Calculated properties

## La2CoSi3 [P6/mmm]
r2SCAN results
log moment slope with log volume: 6.29
hydrostatic bulk modulus: 84.7 GPa

## MgNiCoO4 [Imma, #74]
r2SCAN+U results
log moment slope with log volume: 3.09
hydrostatic bulk modulus: 187 GPa

## Ti2Co [I4/mmm, #139]
r2SCAN results
log moment slope with log volume: 2.27
hydrostatic bulk modulus: 138 GPa

## Sc12Ni6In [Im-3]
r2SCAN results
log moment slope with log volume: 0.46
hydrostatic bulk modulus: 80.6 GPa

## Ni2Ir [Immm, #71]
r2SCAN results
log moment slope with log volume: 1.63
hydrostatic bulk modulus: 250 GPa

## MnPt5Bi [P4/mmm, #123]
r2SCAN results
log moment slope with log volume: 0.34
hydrostatic bulk modulus: 172 GPa

## ZrTaRu2 [P4/mmm]
r2SCAN results
log moment slope with log volume: 4.95
hydrostatic bulk modulus: 212 GPa

## Ti5Fe4Zn [P4/mmm]
r2SCAN results
log moment slope with log volume: 6.14
hydrostatic bulk modulus: 151 GPa